First-principles data

formula & space group & method & result \\
\hline
Ca38Mn7Bi15N15 & P4/mmm & r2SCAN+rVV10 & maximum on-site magnetic moment 3.70 μ_B; magnetic polarization J 0.00 T; FM stabilisation energy against the most favourable competing order -208 meV per magnetic atom \\
LiMoO$_2$ & Fd-3m & r2SCAN+U & K$_0$ 104 GPa \\
Y$_2$Ge & R-3 & r2SCAN meta-GGA & calculated VBM–CBM gap 0.00 eV \\
MoH$_2$F$_8$ & P2$_1$ & HSE06 hybrid DFT & calculated lowest direct bandgap 5.43 eV \\